crystal & symmetry & case & theory & remark & change in the relaxed work of separation per V atom (its segregation energy from the crystal to the new surface, negative if it embrittles) [eV] & relative change in the relaxed work of separation (from the pure crystal's) [%] & relaxed work of separation (both faces together) [J/m²] \\
\hline
MoSi2 & I4/mmm & brittle cleavage along a (001) sheet of V solutes occupying Mo lattice sites, C11b-type structure, V coverage 2.44 nm⁻² (1 per 4 in-plane primitive cells), neutral supercell, cut across a 1.33 Å interplanar gap, both faces Si-terminated & RPBE on rescaled r²SCAN geometries & not checked against measurements & -0.13 & -1.2 & 4.29 \\